{"compound": "an adlayer of Cp on Mo(321)", "system": "1.11 nm² cell", "method": "optB88-vdW//rev-vdW-DF2", "remark": "not checked against measurements", "E_form per adsorbate (mean, 0.9 nm⁻², reference states CH4(g), H2(g)) [eV]": 3.16, "E_form per adsorbate (mean, 1.8 nm⁻², reference states CH4(g), H2(g)) [eV]": 3.23, "E_form per adsorbate (mean, 2.7 nm⁻², reference states CH4(g), H2(g)) [eV]": 3.41, "E_form per adsorbate (mean, 3.6 nm⁻², reference states CH4(g), H2(g)) [eV]": 3.92}
{"compound": "adlayer of SiH on Si-terminated TiSi2(111) in the C54 phase", "system": "lateral cell area: 1.36 nm²", "method": "optB88-vdW//rev-vdW-DF2", "remark": "not checked against measurements", "E_form per adsorbate (mean, 0.7 nm⁻², reference states SiH4(g), H2(g)) [eV]": 0.01}
{"compound": "layer of N,N'-dimethylacetamidinate adsorbed on Ru(0001)", "system": "1.59 nm² cell, Me-amd: N,N'-dimethylacetamidinate", "method": "r2SCAN+rVV10//rev-vdW-DF2", "remark": "not checked against measurements; a forced packing, past saturation", "mean formation energy per adsorbate at 4.4 per nm², referenced to CH4(g), NH3(g) and H2(g) [eV]": 3.98}